rearranged form of bare monoclinic HfO2(001), then modified (added HCl: 0.9 per nm²), recoil ejection of Hf from the surface, Hf kicked along the outward surface normal, bonded by 5 Hf-O and 1 Hf-Cl bonds, 1.97 Å beneath the topmost atom, 1.06 nm² supercell, T = 0 K / RPBE on r2SCAN geometries (remark: not checked against measurements) / energy required to fully detach neutral Hf without re-optimisation of any atomic positions 22.04 eV
initially bare Si(100), with buckled dimers (p(2×2)), then modified (added HBr: 1.7 per nm²), recoil ejection of H from the surface, kick along the outward normal to the H atom, which has 1 H-Si bond to the surface and lies 0.64 Å below the highest atom, 1.18 nm² cell at 0 K / r2SCAN+rVV10 on r2SCAN geometries (remark: the same calculation in r2SCAN missed its lab check on differences between elements' cohesive energies) / energy required to fully detach neutral H without re-optimisation of any atomic positions 3.51 eV